{"compound": "Al₈Cu₄Sr", "space_group": "No. 139", "method": "r2SCAN", "states at the Fermi level per eV per atom of its element (Sr 4d)": 0.30, "states at the Fermi level per eV per atom of its element (Cu 3d)": 0.062, "states at the Fermi level per eV per atom of its element (Al 3p)": 0.17}
{"compound": "CuLa₂SbS₆", "space_group": "No. 14", "method": "HSE06", "calculated least direct gap [eV]": 0.73, "calculated band gap with spin-orbit coupling [eV]": 0.36, "calculated least direct gap with spin-orbit coupling [eV]": 0.73}
{"compound": "CrMnK₂N₄", "space_group": "No. 5", "method": "r2SCAN", "volume [Å³ per atom]": 15.3}
{"compound": "Ga₃RhSc₈", "space_group": "No. 186", "method": "r2SCAN", "permittivity at 633 nm (ε1)": 0.97, "permittivity at 633 nm (ε2)": 20}
{"compound": "BiGaO3", "space_group": "Pcca", "method": "r2SCAN", "electrons per atom (filled shells, Bi 6s)": 1.7, "band centre from the valence band top (filled shells, Bi 6s) [eV]": -8.24, "electrons per atom (filled shells, Bi 6p)": 1.3, "band centre from the valence band top (filled shells, Bi 6p) [eV]": -3.73, "electrons per atom (filled shells, Ga 4s)": 0.5, "band centre from the valence band top (filled shells, Ga 4s) [eV]": -5.93}
{"compound": "GaHg₂Br", "space_group": "No. 11", "method": "HSE06", "calculated band gap with spin-orbit coupling [eV]": 0.00}
{"compound": "Hf₂N₂Se", "space_group": "No. 164", "method": "r2SCAN", "energy above hull [meV/atom]": 14, "cohesive energy [eV/atom]": 6.85, "density [g/cm³]": 10.29, "formation energy with spin-orbit coupling [eV/atom]": -1.875}
{"compound": "La₆AsP₂S₃", "space_group": "No. 12", "method": "r2SCAN+rVV10", "elastic constant (C44) [GPa]": 80.3, "elastic constant (C55) [GPa]": 37.9, "elastic constant (C66) [GPa]": 34.2, "elastic constant (C15) [GPa]": 22.1, "elastic constant (C25) [GPa]": -10.8, "elastic constant (C35) [GPa]": -7.7}
{"compound": "ScZrRu", "space_group": "Ima2", "method": "r2SCAN", "states at the Fermi level [per eV per atom]": 0.97}
{"compound": "C26H10N4S4", "space_group": "P-1", "method": "r2SCAN+rVV10", "mean electron effective mass [electron masses]": 1.70}
{"compound": "copper(II) nitrate (Cu(NO₃)₂)", "space_group": "No. 2", "method": "r2SCAN+U+rVV10", "site moments (Cu) [μB]": 0.72}
{"compound": "La5O4(SeO3)2Cl3", "space_group": "C2/m", "method": "r2SCAN shifted to the HSE06 gap", "onset of direct absorption at 1 per μm [eV]": 5.63, "calculated onset above band gap [eV]": 0.32, "onset of direct absorption at 10 per μm [eV]": 5.97, "direct absorption at 589 nm [per μm]": 0.00, "efficiency of an ideal solar cell 0.5 μm thick by direct absorption [%]": 0.0}
{"compound": "ScI₂Br", "space_group": "No. 71", "method": "r2SCAN+rVV10 shifted to the HSE06 gap", "refractive index at 589 nm (along a)": 2.50, "refractive index at 589 nm (along b)": 2.31, "refractive index at 589 nm (along c)": 2.32}
{"compound": "TiK₂Si₃O₉", "space_group": "No. 146", "lab value": "TiK2Si3O9 (wadeite, P63/m): formation enthalpy -4395.1 kJ/mol (298 K, drop-solution calorimetry)", "method": "r2SCAN", "formation energy [eV per atom]": -2.96}
{"compound": "AuPCl₄", "space_group": "No. 14", "method": "HSE06", "calculated band gap [eV]": 2.99}
{"compound": "Zr₅Sb₃Se", "space_group": "No. 193", "method": "r2SCAN", "mean Bader charge (Zr) [e]": 1.22, "mean Bader charge (Sb) [e]": -1.60, "mean Bader charge (Se) [e]": -1.33}
{"compound": "Sn₃Au₆Sr₂", "space_group": "No. 189", "method": "r2SCAN", "states at Fermi level with spin-orbit coupling [per eV per atom]": 0.42}
{"compound": "PaLiRbCl₆", "space_group": "No. 163", "method": "HSE06", "calculated band gap [eV]": 3.46}
{"compound": "KCr5Te8", "space_group": "C2/m", "method": "r2SCAN+rVV10", "net magnetic moment [μB per atom]": 1.07}
{"compound": "Co₃Ti₂", "space_group": "No. 139", "method": "r2SCAN", "remark": "metallic, and in good metals electrons carry most of the heat", "bulk over shear modulus": 1.77, "longitudinal sound speed [km/s]": 6.35, "transverse sound speed [km/s]": 3.60, "mean sound speed [km/s]": 4.01, "Debye temperature [K]": 509, "minimum lattice thermal conductivity [W/(m K)]": 1.4}
{"compound": "MoWY₂C₃", "space_group": "No. 8", "method": "r2SCAN", "electrons per atom (filled shells, Y 4d)": 2.0, "electrons per atom (filled shells, W 5d)": 4.7, "electrons per atom (filled shells, Mo 4d)": 5.0, "band centre from the Fermi level (filled shells, Mo 4d) [eV]": -3.33, "electrons per atom (filled shells, C 2p)": 3.2, "band centre from the Fermi level (filled shells, C 2p) [eV]": -3.84}
{"compound": "RhSc₃Li₃O₈", "space_group": "No. 166", "method": "r2SCAN shifted to the HSE06 gap", "calculated onset above band gap [eV]": 0.08, "onset of direct absorption at 10 per μm [eV]": 1.95, "efficiency of an ideal solar cell 0.5 μm thick by direct absorption [%]": 19.2}
{"compound": "CeCdBr6", "space_group": "C2/m", "method": "r2SCAN+rVV10", "electron density of states mass [m_e]": 43, "effective density of conduction states at 300 K [per cm³]": 7e+21, "distance to the next conduction band [eV]": 0.09, "hole mass [m_e]": 2.5, "hole mass within layers [m_e]": 2.3, "hole density of states mass [m_e]": 4.1}
{"compound": "C₂₁H₁₄BrNO", "space_group": "No. 2", "method": "r2SCAN+rVV10", "calculated least direct gap [eV]": 1.73}